Calculated properties

| compound | case | theory | remark | result |
|---|---|---|---|---|
| decomposition of surface-bound CFCOH to surface-bound CFCO and hydrogen adatom on Ru(0001) | - | optB88-vdW//rev-vdW-DF2 | the same calculation in rev-vdW-DF2 missed its lab check | activation barrier relative to the adsorbed reactant 1.20 eV; apparent activation energy relative to the gas-phase reactant -3.15 eV |
| MoF2* → MoF* + F* on Mo(110) precovered with 3.6 F/nm² | 1.12 nm² cell | optB88-vdW//rev-vdW-DF2 | the same calculation in rev-vdW-DF2 missed its lab check on clean surfaces' barriers | activation barrier relative to the adsorbed reactant 0.96 eV; reverse activation energy relative to the separately adsorbed products 0.73 eV; transition-state destabilization relative to the clean surface, both energies referenced to the gas (positive = less stable) -0.02 eV |
| reaction Me-amd* → CH3NC(CH3)NCH2* + H* on Rh(111) | Me-amd: N,N'-dimethylacetamidinate | rev-vdW-DF2 | this method missed its lab check | activation barrier relative to the adsorbed reactant 0.46 eV |
| dissociation of adsorbed cyclo[CH2CH2CH2CH2CHCH] into cyclo[CH2CH2CH2CHCHCH]* and H* on Ir(211) | - | RPBE//rev-vdW-DF2 | - | activation barrier relative to the adsorbed reactant 0.15 eV; apparent activation energy relative to the gas-phase reactant -0.70 eV |